Calculated properties

compound; symmetry; functional; remark; elastic Debye temperature [K]
Co1 Ru1 Sc2; P4/mmm; HSE06; -; 455.2
Al1 Ti4 W3; Pmmm; PBEsol; -; 328.9
C3 Si1 Ta4; Pmm2; HSE06; -; 399.9
Pb3 S8 Sn1; R-3; PET-OMat-S (machine-learned potential); -; 157.5
KNaMg2Bi2; P4mm; HSE06; -; 170.7
RaS2; C2/c; PBEsol; -; 154.0
Cs2 F5 Ni1; P4/mmm; MACE-MPA-0+D3(BJ) (machine-learned potential); doubtful: it relaxed to a cell whose proportions differ from the given one's by over 8%; 168.5
KAsS2; P-3m1; PBEsol; -; 349.0
Cs1 Li2 Sb1; Amm2; PBEsol; -; 166.8
Mg1 S1 Se1 Te1 Zn2; Cm; r2SCAN; -; 264.9
As4 Cd1 Si2 Zn1; I-4; PBEsol; -; 324.3
In3 Nb5; Cmmm; PBEsol; -; 320.8
C2 Ca1 N2 S1 Se1; P-1; MACE-MPA-0+D3(BJ) (machine-learned potential); -; 229.3
Ga1 In3 P3 Sb1; Cm; PET-OMat-S (machine-learned potential); -; 259.9
Cl4 Cs3 Tl1; I4/mmm; PBEsol; -; 128.9
Hf1 N4 Ti1 Zn2; P2/m; N12; -; 466.7